Simulation summary

Mg$_{5}$Ti$_{13}$O$_{30}$ (space group Cm) by r2SCAN+U → formation energy from the elements -3.26 eV per atom
Ho$_{3}$CuSnS$_{7}$ (space group P6$_{3}$) by r2SCAN meta-GGA (remark: 4f levels left out) → formation energy relative to the convex hull 21 meV per atom, volumetric mass density 5.92 g/cm3, energy of formation including the spin-orbit interaction -1.652 eV per atom; vs experiment: density 6.01 g/cm³ (hexagonal, X-ray density)
Fr$_{2}$Ga$_{2}$As$_{2}$O$_{7}$ (space group Imm2) by r2SCAN meta-GGA → CBM effective mass 0.95 m_0
CsTiP$_{2}$O$_{7}$ (space group P2$_{1}$/c) by r2SCAN+U → formation energy relative to the convex hull 0.0 meV per atom, volumetric mass density 3.63 g/cm3
Tl$_{2}$ZrS$_{3}$ (space group P2$_{1}$/m) by r2SCAN+rVV10 → K/μ 1.98, speed of longitudinal sound waves 3.11 km s⁻¹, v$_{t}$ 1.71 km s⁻¹, average sound velocity 1.90 km s⁻¹, Debye characteristic temperature 193 K, minimum lattice thermal conductivity 0.42 W/mK
Nd2PmIn3Te6 (space group C2/m) by r2SCAN+rVV10 → electronic density of states N(E$_{F}$) with SO coupling 0.03 per eV per atom
MgGa12Al6 (space group R-3m) by r2SCAN meta-GGA → reflectance (λ = 450 nm) 83 %, reflectance (λ = 550 nm) 85 %, reflectance (λ = 633 nm) 85 %, reflectance (λ = 650 nm) 85 %
La$_{6}$Co$_{3}$Cu (space group P2$_{1}$/m) by r2SCAN meta-GGA → partial DOS of La 5d states at E$_{F}$ per eV and La atom 0.65, partial DOS of La 4f states at E$_{F}$ per eV and La atom 0.061, partial DOS of Co 3d states at E$_{F}$ per eV and Co atom 0.22, partial DOS of Cu 3d states at E$_{F}$ per eV and Cu atom 0.043
Sc$_{3}$CoSn (space group P6$_{3}$/mmc) by r2SCAN meta-GGA → reflectance (λ = 450 nm) 56 %, reflectance (λ = 550 nm) 53 %, reflectance (λ = 633 nm) 52 %, reflectance (λ = 650 nm) 53 %
Tl$_{3}$YPu$_{2}$Te$_{6}$ (space group C2/m) by r2SCAN+rVV10 → mean energy of the filled plutonium 5f states measured from the valence band edge -0.84 eV, Te 5s electron count per atom (filled states) 1.6, mean energy of the filled tellurium 5s states measured from the valence band edge -10.65 eV, Te 5p electron count per atom (filled states) 4.4, mean energy of the filled tellurium 5p states measured from the valence band edge -2.15 eV
C$_{5}$H$_{7}$N$_{11}$O$_{6}$ (space group P$\bar{1}$) by r2SCAN+rVV10 → C 2p electron count per atom (filled states) 2.3, mean energy of the filled carbon 2p states measured from the valence band edge -5.45 eV, H 1s electron count per atom (filled states) 0.5, mean energy of the filled hydrogen 1s states measured from the valence band edge -7.60 eV, O 2p electron count per atom (filled states) 4.4, mean energy of the filled oxygen 2p states measured from the valence band edge -3.64 eV
Sc3MgC4 (space group Immm) by r2SCAN meta-GGA → Im ε$_{inter}$ at ħω = 3 eV 7.1, Im ε$_{inter}$ at ħω = 5 eV 9.0
orthorhombic Ba₂YMn₃O₇ (space group Pmmm, orthorhombic) by r2SCAN+U → d ln μ/d ln V of the magnetic moment μ 0.30, inverse volume compressibility 123 GPa
Ta2MoRh (space group P4/mmm) by r2SCAN meta-GGA → average partial charge on tantalum by Bader partitioning 0.93 e, average partial charge on molybdenum by Bader partitioning -0.56 e, average partial charge on rhodium by Bader partitioning -1.30 e
La2SbN (space group Pnma) by r2SCAN+rVV10 shifted to the HSE06 gap → refractive index n (λ → ∞) 3.54, high-frequency dielectric constant 12.5, index of refraction at 589 nm 4.02, zero-frequency electronic birefringence Δn(0) 0.733, Δn at 589 nm 0.389, direct optical absorption onset E$_{onset}$ at 1 μm⁻¹ 0.57 eV
Ni$_{6}$Al$_{3}$Si (space group P2$_{1}$/m) by r2SCAN meta-GGA → Im ε$_{inter}$ at ħω = 3 eV 8.5, Im ε$_{inter}$ at ħω = 5 eV 11